First-principles data

At the r²SCAN+rVV10 level, AlHfBaP3 [Cmcm] shows a volume of 22.9 A^3/atom. According to r2SCAN meta-GGA, Zn2Ni6Sr3Ge [P-3m1] has a volume of 19.2 A^3/atom.